First-principles data

r2SCAN run on LiIrTe2 in P-3m1 finished: density = 8.55 g/cm³, energy above competing phases = 46 meV/atom, cohesive energy = 3.91 eV/atom